Computed values

HSE06 + spin-orbit coupling predicts that conduction electrons in orthorhombic KSc₂F₇ (Cmmm) has a peak relaxation-time-normalized power factor at 300 K of 8.7 ×10¹⁰ W/(m K² s), a peak relaxation-time-normalized power factor at 600 K of 22 ×10¹⁰ W/(m K² s) and a peak relaxation-time-normalized power factor at 900 K of 35 ×10¹⁰ W/(m K² s).

r2SCAN + spin-orbit coupling predicts that conduction electrons in rhombohedral alite (Ca₃SiO₅) has a peak relaxation-time-normalized power factor at 300 K of 2.9 ×10¹⁰ W/(m K² s), a peak relaxation-time-normalized power factor at 600 K of 8.0 ×10¹⁰ W/(m K² s) and a peak relaxation-time-normalized power factor at 900 K of 14 ×10¹⁰ W/(m K² s).

HSE06 + spin-orbit coupling predicts that conduction electrons in orthorhombic Cu₂HgSiSe₂S₂ (Fmm2) has a maximum PF/τ at 300 K with a Seebeck coefficient of at least 100 μV/K in magnitude of 1.7 ×10¹⁰ W/(m K² s), a maximum PF/τ at 600 K with a Seebeck coefficient of at least 100 μV/K in magnitude of 6.0 ×10¹⁰ W/(m K² s) and a maximum PF/τ at 900 K with a Seebeck coefficient of at least 100 μV/K in magnitude of 25 ×10¹⁰ W/(m K² s).

HSE06 + spin-orbit coupling gives p-type carriers in monoclinic As₂Te₅ (C2/m) a peak relaxation-time-normalized power factor at 300 K of 5.5 ×10¹⁰ W/(m K² s), a peak relaxation-time-normalized power factor at 600 K of 15 ×10¹⁰ W/(m K² s) and a peak relaxation-time-normalized power factor at 900 K of 23 ×10¹⁰ W/(m K² s).